First-principles data

crystal, case, method, remark, "O 1s core ionization energy (relative to the vacuum level of the surface with no adsorbate, calibrated using one experimental peak) [eV]", binding energy offset of the oxygen 1s photoemission peak from the substrate's own peak [eV]
"hydroxylated m-HfO2(-111) with 2.3 terminal OH, 2.3 bridging OH and 2.3 H2O per nm²", "O atom (bonded to C, and to Hf of the surface) of intact adsorbed acetic acid, adsorbed at a surface density of 0.76 × 10¹⁴ per cm²", HSE06 ΔSCF on r2SCAN+rVV10 geometries, "its lab check passed, but had no case like this; at best metastable, as a reacted form is lower", 537.44, 2.72